Compound; Space group; System; Method; Remark; ²⁷Al principal hyperfine constant Aii (smallest in magnitude) [MHz]; Aluminum-27 A-tensor principal value ranked second by magnitude [MHz]; ²⁷Al principal hyperfine constant Aii (largest in magnitude) [MHz]
alpha-aluminum oxide; -; carbon atom occupying an oxygen lattice site next to the hydrogen interstitial (C(O)–Hᵢ), charge 0, spin 1/2, about C1 symmetry, nucleus: Al with 5 O at 1.83 to 2.04 Å and 1 C at 2.08 Å, 2.08 Å from the atom with the most spin; HSE06; the isotropic part lacks core polarization; 62.8; 62.9; 94.0
wurtzite AlN; P63mc; As on N's site, charge +3, spin 1/2, about C1 symmetry, nucleus: Al with 3 N at 1.83 to 1.87 Å and 1 As at 2.28 Å, 2.28 Å from the atom with the most spin; HSE06; the isotropic part lacks core polarization; -14.0; -14.3; -14.5